a single W adatom on W(110) under 3% biaxial compressive strain was studied in r²SCAN+rVV10 (remark: not checked against measurements), where its hopping diffusion barrier in the easiest direction equals 0.946 eV.
the reaction N2H4* → 2 NH2* on Mo(110) precovered with 1.7 PhEt per nm² (1.75 nm² cell, PhEt: ethylbenzene) was studied in rev-vdW-DF2 (remark: not checked against measurements; the search may have missed a lower arrangement of the layer), where its reaction energy (each species adsorbed separately) equals -2.83 eV.
a substrate-free HfO2 film 6 cation layers thick, cut parallel to the (001) plane of the monoclinic P21/c crystal (with 3 H2O taken up on each face per 26 Å² cell) was studied in PBEsol on r²SCAN+rVV10 geometries (remark: not checked against measurements), where its energy relative to the bulk monoclinic (P21/c) phase and free H2O at 0 K equals -162.0 meV per cation.
Within HSE06+rVV10 on r²SCAN+rVV10 geometries, one Ir atom on a free-standing octahedral (1T) PtSe2 monolayer missing one Se atom from the upper face and a nearest Se atom from the lower face (remark: not checked against measurements; leaving the opening costs more) is found to have a barrier to pass through the sheet from where it lands of 1.31 eV.
Within r²SCAN+rVV10, CF4 adsorption on clean P4_2/mnm TiO2(110) (coverage 0.87 per nm², intact) is found to have a deformation energy of the surface of 0.02 eV, a deformation energy of the adsorbate of 0.02 eV, an interaction energy of the deformed adsorbate and surface of -0.47 eV, a nonlocal dispersion term of the adsorption energy of -0.24 eV, a zero-point energy change on adsorption of 0.02 eV and a highest harmonic wavenumber of the adsorbate of 1291 cm-1.
Within PBEsol, a free-standing 0.74 nm thick (11-20) film of Co (space group P63/mmc) (6 atomic layers, 300 K, current along [1-100]) (remark: not checked against measurements) is found to have a ballistic conductance per width (Fermi level shifted by -0.2 eV) of 7.29 G₀/nm, a ballistic conductance per width (Fermi level shifted by -0.1 eV) of 7.05 G₀/nm, a ballistic conductance per width (Fermi level shifted by +0.1 eV) of 8.23 G₀/nm and a ballistic conductance per width (Fermi level shifted by +0.2 eV) of 8.96 G₀/nm.
An O atom (bonded to 3 In and 1 Ga at 2.08 to 2.25 Å) in amorphous multicomponent oxide with In, Ga and Zn cations in a mole ratio of 2:1:2 (defect-free, quenched sample 3) was studied in HSE06 on r²SCAN geometries (remark: such values missed their lab check; a learned potential made the glass), where its quadrupole coupling C_Q of ¹⁷O equals 2.08 MHz.
Within RPBE on rev-vdW-DF2 geometries, Li adatom on a free-standing 1H-TaS2 monolayer containing a single top-layer S vacancy (remark: the same calculation in r2SCAN+rVV10 missed its lab check) is found to have a binding energy (at its deepest site, against the free atom, positive if bound) of 3.04 eV, an energy relative to the free atom (at the transition state for passing through) of 0.73 eV, an energy relative to an adatom on the pristine sheet (at its deepest site) of 0.22 eV and an energy relative to an adatom on the pristine sheet (at the transition state for passing through) of 4.00 eV.
Within LDA, an antiparallel bilayer of CdI2-type CaCl2 on InSe in AbbA CbA stacking (sites lettered from the bottom, anions in capitals, strained to a common lattice) (remark: not checked against measurements) is found to have a calculated band gap of 1.65 eV.
the isolated neutral Y–Bi diatomic system (lowest electronic state found, spin-unrestricted) was studied in scalar-relativistic r²SCAN, where its net number of unpaired spins (0.8 Å apart) equals 2, its net number of unpaired spins (0.9 Å apart) equals 2, its net number of unpaired spins (1 Å apart) equals 2, its net number of unpaired spins (1.1 Å apart) equals 2, its net number of unpaired spins (1.2 Å apart) equals 2 and its net number of unpaired spins (1.3 Å apart) equals 2.
Within HSE06 ΔSCF on r²SCAN geometries, an O atom (neighbours Zn at 1.88 Å (which has 4 O), In at 2.07 Å (5 O), In at 2.13 Å (5 O); 2.49 Å from the defect) at interstitial H (charge -1; as H on metal; nearest metals Zn at 1.6 Å, In at 2.1 Å, In at 3.1 Å, In at 3.6 Å and Zn at 3.6 Å) in amorphous In-Zn mixed oxide with a molar In-to-Zn ratio of 2:1 (remark: not checked against measurements; a learned potential made the glass; usually not the lowest form at this charge; without the cell's charged background, about 0.2 eV higher per unit of positive charge) is found to have a core-level O 1s binding-energy shift (relative to its element's mean in the defect-free film) of -0.38 eV.
Within optB88-vdW//rev-vdW-DF2, the SiF(CH3)3* fragmentation step giving SiF(CH3)2* + CH3* on an Ir(111) slab (remark: not checked against measurements) is found to have a reaction energy (each species adsorbed separately) of -0.81 eV.
Within r²SCAN+rVV10//rev-vdW-DF2, the reaction chain-C6* → 2 CCC* on Si-terminated NiSi2(111) (chain-C6: a chain of bare carbon atoms) (remark: the same calculation in rev-vdW-DF2 missed its lab check; the surface itself rearranges; a much lower path may exist) is found to have an activation barrier from the adsorbed reactant of 2.19 eV.
Within harmonic transition-state theory on optB88-vdW//rev-vdW-DF2, the reaction cyclo[CH2CHCHCHCHCH]* → C6H6* + H* on Si-terminated C49-TiSi2(021) (axes a < c < b) (remark: the same calculation in rev-vdW-DF2 missed its lab check on barriers) is found to have a log10 of the backward rate constant in s⁻¹ (300 °C, per site at unit coverages) of 2.2.
The reaction Ru(tmm)(CO)3 → Ru(tmm)(CO)2* + CO* (Ru(tmm)(CO)3 = tricarbonyl(trimethylenemethane)ruthenium) at a full inhibitor layer of pyridine (bound by pyridine → pyridine*; 2.5 per nm²), less one molecule per cell, on Ru(0001) (clean surface) (1.57 nm² cell, gas at 10 Pa) was studied in transition-state theory on rev-vdW-DF2//r²SCAN+rVV10 (remark: not checked against measurements; with estimated vibrations), where its log10 of the net rate per site in s⁻¹, ignoring competing reactions (150 °C) equals 4.2, its log10 of the net rate per site in s⁻¹, ignoring competing reactions (250 °C) equals 4.2 and its log10 of the net rate per site in s⁻¹, ignoring competing reactions (350 °C) equals 4.1.
Within r²SCAN-D4/SMD//B3LYP-D4, the breaking of the silicon-silicon bond in Si(OH)3-SiH3 (a molecular model of silicon) by HF under aqueous conditions (2 further explicit waters, etchant at 1 mol/L, associative path) (remark: this method missed its lab check; the change with temperature is unreliable) is found to have a log10 of the Eyring rate per bond in s⁻¹ (80 °C, 1 mol/L of etchant) of 0.0.
the surface reaction Pt(CH3)(ads) + O(ads) → Pt(CH2)(ads) + OH(ads) on Pt(111) was studied in r²SCAN+rVV10//rev-vdW-DF2 (remark: this method puts whole depositions too far uphill), where its reaction energy (each species adsorbed separately) equals 0.07 eV.
substitutional Sb on the Ga site in freestanding GaTe monolayer was studied in rev-vdW-DF2 (remark: a lower bound, as the guest's own compounds aren't counted; not checked against measurements), where its formation energy when neutral (Ga-rich, with Sb from solid Sb) equals 1.69 eV and its formation energy when neutral (Te-rich, with Sb from solid Sb) equals 1.11 eV.
Within r²SCAN, a (111)-oriented BaF2 surface (space group Fm-3m, no. 225) (fluorite-type structure, 17.9 Å slab, relaxed in the 1×1 cell, cut between atomic planes 1.79 Å apart, with F outermost on both sides, for the F atom 1.71 Å below the outermost atom) is found to have an outward displacement from the bulk site of -0.03 Å, a lateral displacement from the bulk site of 0.00 Å, a Bader charge of -0.86 e and a shortest F-Ba distance of 2.651 Å.
Within transition-state theory on r²SCAN+rVV10, the reaction MoO2Cl2 → MoO2Cl* + Cl* at a full inhibitor layer of pivalic acid (bound by tBuCOOH → C5H9O2* + ½ H2; 3.9 per nm²) on clean (100)-oriented TiN surface (1.78 nm² cell, gas at 10 Pa) (remark: not checked against measurements; a product has no bond to the surface, and might desorb; its electronic state is in doubt; the reference layer relaxed to a lower form; with estimated vibrations) is found to have a log10 of the reverse rate constant in s⁻¹ (400 °C) of 8.1.
Within optB88-vdW//rev-vdW-DF2, the reaction MoH2Cp2(g) + 2 SiH2I2(g) → MoSi2(s) + CpH(g) + 5/2 C2H2(g) + 5/2 H2(g) + 4 I(g) (remark: this method missed its lab check, putting depositions too far uphill) is found to have an electronic reaction energy of 10.94 eV, a reaction free energy with each gas at 1 bar (200 °C) of 6.52 eV, a reaction free energy with each gas at 1 bar (300 °C) of 5.65 eV and a reaction free energy with each gas at 1 bar (400 °C) of 4.77 eV.
Within ωB97X-D3(BJ), the gas-phase silyl-transfer TS leading from the reactants ScCl3 and Si2H6 to the products Sc(SiH3)Cl2 and SiH3Cl (singlet path) is found to have a magnitude of the imaginary frequency of 213 cm-1, a Sc-Si distance (additional bond between the two reactants) of 3.18 Å, a Sc-Si Mayer bond order (additional bond between the two reactants) of 0.16, a Sc-H distance (additional bond between the two reactants) of 2.19 Å, a Sc-H Mayer bond order (additional bond between the two reactants) of 0.21 and a total Hirshfeld charge on the first reactant's atoms of -0.10 e.
Within rev-vdW-DF2 on r²SCAN+rVV10 geometries, the reaction Si-O + H2O → Si-OH + H-O of one molecule with one Si-O bond in Si30C10O55H30 supercell representing OSG (SiCOH) with 1 terminal methyl per 3 Si (mean over 3 typical bonds) (remark: the same calculation in r2SCAN+rVV10 missed its lab check on reaction energies; the glass is a bond-switching model) is found to have a reaction energy (from the free gas and the empty glass, negative if favourable) of 0.34 eV.
Within r²SCAN+rVV10, the ligand transfer F* + HCl → Cl* + HF, which hands Cl to a top Al atom (originally bonded to 6 F) on six-coordinate site of α-AlF3(01-12) (1.92 nm² cell) (remark: this method missed its lab check on barriers; a higher saddle may lie on the way; a lower path may exist; the barrier may be largely the molecule's release from another site; the saddle may be that of another motion) is found to have an activation barrier (from the adsorbed state) of 1.44 eV, a transition-state energy (relative to the separated reactants) of 0.32 eV, a reverse barrier (from the adsorbed products) of 1.47 eV and an overall barrier (largest rise from any state to a later one, desorption included) of 1.50 eV.
PtSi growth on Si-terminated PtSi(011) (unit cell with b < a < c) by thermal ALD with Pt(CH2CHCH2)2 dosed first and SiH2Cl2 second (doses: 10 Pa for 2 s then 100 Pa for 10 s, with 5 s purges) was studied in a mean-field microkinetic model on rev-vdW-DF2 (worse than guessing on published processes) (remark: this model missed its lab check; growth from the precursor alone may be false; the model has no sink for the precursor's carbon, so any that stays limits growth; saturation is unsure, as dense layers rebuild the surface; no growth of PtSi, with solid C favoured; that may be false, as this functional puts deposition too far uphill), where its net Pt growth per cycle (100 °C) equals 0.00 atoms/nm² and its net Si growth per cycle (100 °C) equals 0.00 atoms/nm².
An O atom (bonded to 2 In and 2 Zn; 3.18 Å from the defect) at an O vacancy (charge +2; the missing O was bonded to 1 In and 3 Zn; nearest metals Zn at 1.9 Å, In at 2.1 Å, Zn at 2.2 Å, Zn at 3.1 Å and Zn at 3.2 Å) in amorphous In-Zn mixed oxide with a molar In-to-Zn ratio of 1:1 was studied in r²SCAN (remark: such values missed their lab check; a learned potential made the glass), where its quadrupole coupling C_Q of ¹⁷O equals 2.35 MHz and its field-gradient asymmetry η equals 0.23.
gaseous IrH3⁻ (anion of: iridium trihydride) was studied in ωB97M-V//ωB97X-D3(BJ), where its ground-state spin multiplicity equals 2.
Within optB88-vdW//rev-vdW-DF2, atomic I adsorbed on Ru/Si-terminated CsCl-type RuSi(110) precovered with 2.9 Me-amd per nm² (1.7 nm² cell, Me-amd: N,N'-dimethylacetamidinate) (remark: the same calculation in rev-vdW-DF2 missed its lab check on clean surfaces; the layer rearranges into a higher form than its reference, and a lower one may exist; the clean surface's cell may differ in width) is found to have a change in adsorption energy from the clean surface (positive if weaker) of -0.02 eV.
Within ωB97M-V//ωB97X-D3(BJ), the gas-phase dissociative electron attachment e⁻ + GeH2(tBu) → GeH(tBu) + H⁻ (remark: not checked against measurements) is found to have a thermochemical threshold energy at 0 K of 1.60 eV.
Within HSE06 on r²SCAN+rVV10 geometries, (Gd,Sc):Hf0.5Zr0.5O2, tetragonal P42/nmc, 6.25% Gd plus 6.25% Sc cation-site substitution with compensating vacancies on 3.12% of O sites (stress-free, one quasi-random Hf14Zr14Gd2Sc2O62 cell) (remark: not checked against measurements; the polar phase is strongly distorted; 4f levels left out) is found to have a highest filled level relative to the polar Pca21 phase's (aligned at the anions) of -0.01 eV and a lowest empty level relative to the polar Pca21 phase's (aligned at the anions) of 0.20 eV.
Within r²SCAN+rVV10, an N atom (in C6H18N3Sn; bonded to 2 C and Sn; accepting an H bond from N; one of 3 alike) of the adsorbed product of the step N-H* + Sn(NMe2)4 → N-Sn(NMe2)3* + HNMe2 on (0001)-oriented β-Si3N4 with surface concentrations of 6.0 × 10¹⁴ NH2/cm² and 6.0 × 10¹⁴ NH/cm² (coverage 0.67 per nm²) (remark: the product may have lower forms) is found to have a bond length N-C of 1.45 Å, a bond length N-Sn of 2.04 Å, a hydrogen-bond length from H to its acceptor (accepted from N) of 2.39 Å and a height above the adsorbate-free surface's top heavy atom of 2.4 Å.
Within r²SCAN, ZrCo3B2 (space group P6/mmm) (remark: not checked against measurements; the lattice has imaginary phonons at 295 K in one or more functionals) is found to have a share of the projected density of states at the Fermi level (Zr s orbitals) of 1 %, a share of the projected density of states at the Fermi level (Zr d orbitals) of 25 %, a share of the projected density of states at the Fermi level (Co s orbitals) of 2 %, a share of the projected density of states at the Fermi level (Co p orbitals) of 2 %, a share of the projected density of states at the Fermi level (Co d orbitals) of 59 % and a share of the projected density of states at the Fermi level (B s orbitals) of 1 %.